First-principles data

[r2SCAN+rVV10] amorphous Se60Ge35As5 (remark: a learned potential made the glass; this method failed its lab check; its conductivities tend to be low): vibrational thermal conductivity at 600 K in the Allen–Feldman model = 0.166 W/m-K
[r2SCAN+rVV10] amorphous Ge47S29Te24 (remark: a learned potential made the glass; this method failed its lab check; its conductivities tend to be low): vibrational thermal conductivity at 100 K in the Allen–Feldman model = 0.166 W/m-K, vibrational thermal conductivity at 150 K in the Allen–Feldman model = 0.178 W/m-K, vibrational thermal conductivity at 200 K in the Allen–Feldman model = 0.183 W/m-K, vibrational thermal conductivity at 250 K in the Allen–Feldman model = 0.186 W/m-K, vibrational thermal conductivity at 400 K in the Allen–Feldman model = 0.189 W/m-K, vibrational thermal conductivity at 500 K in the Allen–Feldman model = 0.190 W/m-K
[r2SCAN+rVV10] amorphous Te84As8Se8 (remark: a learned potential made the glass; this method failed its lab check; its conductivities tend to be low): vibrational thermal conductivity at 100 K in the Allen–Feldman model = 0.138 W/m-K, vibrational thermal conductivity at 150 K in the Allen–Feldman model = 0.143 W/m-K, vibrational thermal conductivity at 200 K in the Allen–Feldman model = 0.144 W/m-K, vibrational thermal conductivity at 250 K in the Allen–Feldman model = 0.145 W/m-K, vibrational thermal conductivity at 400 K in the Allen–Feldman model = 0.146 W/m-K, vibrational thermal conductivity at 500 K in the Allen–Feldman model = 0.146 W/m-K
[r2SCAN+rVV10] amorphous Nb32Ba9Te59 oxide (remark: a learned potential made the glass; this method failed its lab check; its conductivities tend to be low): vibrational thermal conductivity at 100 K in the Allen–Feldman model = 0.297 W/m-K, vibrational thermal conductivity at 150 K in the Allen–Feldman model = 0.390 W/m-K, vibrational thermal conductivity at 200 K in the Allen–Feldman model = 0.455 W/m-K, vibrational thermal conductivity at 250 K in the Allen–Feldman model = 0.503 W/m-K, vibrational thermal conductivity at 400 K in the Allen–Feldman model = 0.581 W/m-K, vibrational thermal conductivity at 500 K in the Allen–Feldman model = 0.607 W/m-K
[r2SCAN+rVV10] amorphous In51Ge29W20 oxide (remark: a learned potential made the glass; this method failed its lab check; its conductivities tend to be low): vibrational thermal conductivity at 100 K in the Allen–Feldman model = 0.374 W/m-K, vibrational thermal conductivity at 150 K in the Allen–Feldman model = 0.479 W/m-K, vibrational thermal conductivity at 200 K in the Allen–Feldman model = 0.550 W/m-K, vibrational thermal conductivity at 250 K in the Allen–Feldman model = 0.599 W/m-K, vibrational thermal conductivity at 400 K in the Allen–Feldman model = 0.680 W/m-K, vibrational thermal conductivity at 500 K in the Allen–Feldman model = 0.706 W/m-K
[r2SCAN+rVV10] amorphous Se65Ge30As5 (remark: a learned potential made the glass; this method failed its lab check; its conductivities tend to be low): vibrational thermal conductivity at 600 K in the Allen–Feldman model = 0.159 W/m-K
[r2SCAN+rVV10] amorphous Si0.07C0.53H0.4 (ρ = 1.927 g/cm³) (remark: a learned potential made the glass; this method failed its lab check; its conductivities tend to be low): vibrational thermal conductivity at 100 K in the Allen–Feldman model = 0.349 W/m-K, vibrational thermal conductivity at 150 K in the Allen–Feldman model = 0.525 W/m-K, vibrational thermal conductivity at 200 K in the Allen–Feldman model = 0.663 W/m-K, vibrational thermal conductivity at 250 K in the Allen–Feldman model = 0.771 W/m-K, vibrational thermal conductivity at 400 K in the Allen–Feldman model = 0.977 W/m-K, vibrational thermal conductivity at 500 K in the Allen–Feldman model = 1.06 W/m-K
[r2SCAN+rVV10] amorphous Te65S20Sb15 (remark: a learned potential made the glass; this method failed its lab check; its conductivities tend to be low): vibrational thermal conductivity at 600 K in the Allen–Feldman model = 0.148 W/m-K